DFT results

zinc blende CSi, complex formed by the hydrogen interstitial and a vacancy on the silicon sublattice, 3C polytype, charge 0, spin 3/2, about C3v symmetry, nucleus: Si with 4 C at 1.85 to 1.89 Å, 1.85 Å from the atom with the most spin, mean of 6 alike
functional: DD-PBE0 on HSE06 geometries
remark: a state with opposed spins is lower; not HSE06's ground state; the isotropic part lacks core polarization
Si-29 contact hyperfine constant: 9.97 MHz
²⁹Si anisotropic hyperfine parameter b (with A∥ = a + 2b): 0.16 MHz

diamond cubic Si in Fd-3m, iron substitutional, charge 0, spin 2, about Cs symmetry, nucleus: Si with 4 Si at 2.34 to 2.36 Å, 3.87 Å from the atom with the most spin, mean of 2 alike
functional: PBEsol on HSE06 geometries
remark: not a gapped ground state in this method; the isotropic part lacks core polarization
Si-29 contact hyperfine constant: -4.95 MHz
²⁹Si anisotropic hyperfine parameter b (with A∥ = a + 2b): -0.91 MHz

low quartz (O2Si), carbon atom occupying a silicon lattice site, charge +1, spin 1/2, about C1 symmetry, nucleus: Si with 4 O at 1.61 to 1.62 Å, 4.15 Å from the atom with the most spin
functional: DD-PBE0 on HSE06 geometries
remark: the isotropic part lacks core polarization
Si-29 contact hyperfine constant: -0.69 MHz
²⁹Si anisotropic hyperfine parameter b (with A∥ = a + 2b): -0.32 MHz

beta-N4Si3 in P63/m, complex formed by the hydrogen interstitial and a vacancy on the nitrogen sublattice, charge -3, spin 1/2, on the N site with 3 Si at a mean 1.74 Å, about Cs symmetry, nucleus: Si with 3 N at 1.83 Å and 1 Si at 2.38 Å, 2.38 Å from the atom with the most spin, mean of 2 alike
functional: PBEsol on HSE06 geometries
remark: the isotropic part lacks core polarization
Si-29 contact hyperfine constant: -102 MHz
²⁹Si anisotropic hyperfine parameter b (with A∥ = a + 2b): -17.1 MHz